PET-OMAD-S (machine-learned potential) gives AlB2-type HfB2 in P6/mmm (at 10 GPa) a stiffness matrix element C44 of 253.8 GPa, a Poisson's ratio (Voigt–Reuss–Hill average) of 0.162, a longitudinal wave velocity of the polycrystalline aggregate of 6.934 km s⁻¹, a transverse elastic wave velocity in the polycrystal of 4.402 km s⁻¹ and a Debye temperature (elastic) of 684.0 K. In the lab, HfB2 (P6/mmm) at ambient pressure shows a Poisson's ratio of 0.12 (298 K) and a Debye temperature of 550 K.
GGA-PBE predicts that fluorite-type PtGa2 in Fm-3m (at the lattice parameters of PtAl2) has a density of states N(E) averaged over approximately EF ± 0.2 eV of 0.383 states/eV per atom and a mean Fermi velocity ⟨vF⟩ of 10.52 10⁵ m/s.
GGA-PBEsol predicts that antifluorite lithium selenide (+2% [111] uniaxial strain, lateral dimensions fixed) has an energy difference ΔE with respect to the unstrained lattice of 1.555 meV per atom and a σ (uniaxial, tension positive) of 1.369 GPa.
GGA-PBEsol predicts that Nb2Si2CN in P4mm has an average volume per atom of 11.4 Å³/atom.
r²SCAN predicts that NbRe2 in I4/mmm has a calculated band gap of 0.00 eV.
PET-OMAD-S (machine-learned potential) gives L12 HfIr3 ((001) biaxial strain, ε = +1.2%) a lowest optical phonon frequency at Γ (imaginary shown as negative) of 124.3 1/cm.
GGA-PBE gives 3C-gallium(III) phosphide (+1% (001) biaxial strain, out-of-plane dimension fixed) an orientationally averaged effective hole mass (harmonic average) of 0.205 m₀. Experimentally, unstrained GaP (sphalerite, F-43m) has a hole mass of 0.67 m_e.
r²SCAN gives RuWMo2 in Fm-3m a stiffness matrix element C44 of 117.4 GPa, a direction-averaged Drude plasma frequency of 7.495 eV, a mean ρ0 × λ over crystal directions of 5.023 10⁻¹⁶ Ω m², a Poisson's ratio (Voigt–Reuss–Hill average) of 0.340, a longitudinal wave velocity of the polycrystalline aggregate of 5.755 km s⁻¹ and a transverse elastic wave velocity in the polycrystal of 2.831 km s⁻¹.